First-principles data

bare Mo(110), Si atom (bonded to 3 H, and to 3 Mo of the surface) of intact adsorbed SiH3, coverage 0.89 per nm² | r2SCAN+rVV10 (remark: at best metastable, as a reacted form is lower) | shortest bond length Si-H: 1.49 Å | longest bond length Si-H: 1.71 Å | shortest bond length Si-Mo (to the surface): 2.52 Å | longest bond length Si-Mo (to the surface): 2.57 Å | height above the adsorbate-free surface's top heavy atom: 1.9 Å